Computed values

r2SCAN meta-GGA gives vacancy-mediated Pd diffusion in tetragonal niobium trialuminide (I4/mmm) (substitutional on the Al site, paired with an Al vacancy, chemical potentials limited by the elemental phases or spontaneous vacancy formation, competing compounds neglected) (remark: this method missed its lab check; diffusion in real samples may be far faster) an activation energy of diffusion with equilibrium vacancies (Nb-rich) of 3.96 eV and an activation energy of diffusion with equilibrium vacancies (Al-rich) of 4.60 eV.
rev-vdW-DF2 gives solid Cd(C12H28NP2Te2)2 (C12H28NP2Te2 has SMILES CC(C)P(=[Te])(N=P([Te-])(C(C)C)C(C)C)C(C)C) (molecular crystal in the P-1 structure, primitive cell of 4 formula units) a density of 1.916 g/cm³.